Calculated properties

RPBE//rev-vdW-DF2 predicts that SiCl3F adsorbed on the Si-terminated NiSi2(111) surface (remark: the same calculation in rev-vdW-DF2 missed its lab check) has an adsorption energy ΔE_ads (exothermic negative) of 0.22 eV and an energy of formation from HF(g), SiH4(g), HCl(g) and H2(g) of -2.99 eV.
HSE06-D3//r2SCAN+rVV10 predicts that ethylene glycol adsorbed on hydroxylated α-Al2O3(0001), with 15.3 bridging OH per nm² (coverage 0.73 × 10¹⁴ cm⁻², molecular state) (remark: not checked against measurements) has an adsorbate binding energy Eb (more negative = stronger binding) of -0.99 eV.
r2SCAN+rVV10//rev-vdW-DF2 gives Mo(PhEt)2 adsorbed on Mo(110) precovered with 1.1 PhEt per nm² (1.75 nm² cell, PhEt: ethylbenzene) (remark: the same calculation in rev-vdW-DF2 missed its lab check on clean surfaces) an adsorption energy ΔE_ads (exothermic negative) of -2.04 eV and a ΔΔE_ads vs. clean surface (positive = weaker binding) of 0.48 eV.
optB88-vdW//rev-vdW-DF2 predicts that CH4 on the (10-11) surface of ruthenium (remark: the same calculation in rev-vdW-DF2 missed its lab check) has an adsorption energy ΔE_ads (exothermic negative) of -0.21 eV.
ωB97M-V//r2SCAN+rVV10 gives SiH3Me adsorbed on α-cristobalite SiO2(101) with 4.9 single silanols per nm² (coverage 0.61 × 10¹⁴ cm⁻², molecular state) (remark: the same calculation in r2SCAN+rVV10 missed its lab check) an adsorbate binding energy Eb (more negative = stronger binding) of -0.32 eV.
rev-vdW-DF2//r2SCAN+rVV10 gives SiMe3(OEt) adsorbed on hydroxylated monoclinic HfO2(-111), with 2.3 terminal OH and 2.3 bridging OH per nm² (coverage 0.76 × 10¹⁴ cm⁻², molecular state) (remark: not checked against measurements) an adsorbate binding energy Eb (more negative = stronger binding) of -1.02 eV.
RPBE-D3//r2SCAN+rVV10 gives H2Se adsorbed on Si(100)-(2×1), with one Cl on each dimer atom (coverage 0.85 per nm², intact) (remark: not checked against measurements) an adsorbate binding energy Eb (more negative = stronger binding) of -0.17 eV.
ωB97M-V//r2SCAN+rVV10 predicts that HNEt2 adsorbed on hydroxylated monoclinic ZrO2(-111), with 4.5 bridging OH per nm² (coverage 0.75 × 10¹⁴ cm⁻², molecular state) (remark: not checked against measurements) has an adsorbate binding energy Eb (more negative = stronger binding) of -1.45 eV.
rev-vdW-DF2 gives MoI3 adsorbed on Si-terminated tetragonal MoSi2(112) (remark: this method missed its lab check) an adsorption energy ΔE_ads (exothermic negative) of -5.58 eV and a formation energy (reference species: Mo(s), HI(g), H2(g)) of -4.70 eV.
r2SCAN+rVV10 predicts that Ru(EtCp)2 adsorbed on W(110), with half a layer of O in threefold hollows (2×1) (coverage 0.88 × 10¹⁴ cm⁻², molecular state) (remark: not checked against measurements) has an adsorbate binding energy Eb (more negative = stronger binding) of -1.05 eV.
r2SCAN+rVV10//rev-vdW-DF2 predicts that SiCl4 adsorbed on the Si-terminated Mo3Si(110) surface (remark: the same calculation in rev-vdW-DF2 missed its lab check) has an adsorption energy ΔE_ads (exothermic negative) of -0.47 eV and a reaction energy to form it from the gases HCl, SiH4 and H2 of -3.80 eV.
rev-vdW-DF2//r2SCAN+rVV10 gives pyridine adsorbed on bare amorphous InGaZnO4 (coverage 0.86 × 10¹⁴ cm⁻², molecular state) (remark: not checked against measurements; one small patch, and a learned potential made the glass) an adsorbate binding energy Eb (more negative = stronger binding) of -1.70 eV.
RPBE-D3//r2SCAN+rVV10 predicts that ClF3 on fluorinated rutile TiO2(110) (5.2 terminal F and 5.2 bridging F per nm²) (coverage 0.87 × 10¹⁴ cm⁻², molecular state) (remark: not checked against measurements; depends on the slab's thickness; the surface is metastable, as it has a lower form) has an adsorbate binding energy Eb (more negative = stronger binding) of -0.18 eV.
r2SCAN+rVV10 predicts that acetic acid adsorbed on bare Ni(111) (coverage 1.20 per nm², intact) (remark: this method missed its lab check) has an adsorbate binding energy Eb (more negative = stronger binding) of -0.91 eV.
HSE06-D3//r2SCAN+rVV10 predicts that adsorbed SiF4 on a fluorinated wz-ZnO (10-10) surface carrying 11.9 F atoms per nm² (coverage 0.75 × 10¹⁴ cm⁻², molecular state) (remark: not checked against measurements; distant slab atoms move, so it may depend on the cell's size; the surface is metastable, as it has a lower form; a bond of the surface opens) has an adsorbate binding energy Eb (more negative = stronger binding) of -0.37 eV.
ωB97M-V//r2SCAN+rVV10 predicts that MeSH adsorbed on amorphous Si2N2O with 1.7 NH2, 3.4 OH and 3.4 NH per nm² (coverage 0.85 × 10¹⁴ cm⁻², molecular state) (remark: not checked against measurements; one small patch, and a learned potential made the glass; the surface is metastable, as it has a lower form) has an adsorbate binding energy Eb (more negative = stronger binding) of -0.52 eV.